First-principles data

[HSE06] rhombohedral BiBaO3: calculated Eg = 0.77 eV